First-principles data

Task: estimate the HSE06 ΔSCF on r2SCAN geometries result for a Ga atom (with a share of the trapped electrons; neighbours O at 1.88, 1.89 and 1.90 Å; nearest metal Ga at 2.57 Å; 1.6 Å from the defect) at an O vacancy (charge 0; the missing O was bonded to 2 Ga and 2 Zn; nearest metals Ga at 1.5 Å, Ga at 1.6 Å, Zn at 2.5 Å, Zn at 3.3 Å and Zn at 3.6 Å) in low-density a-InGaZnO4 model with ρ = 5.24 g·cm⁻³ (remark: not checked against measurements; a learned potential made the glass).
Answer: Ga 2p core-level shift (CLS) from the mean Ga binding energy in the pristine film -0.38 eV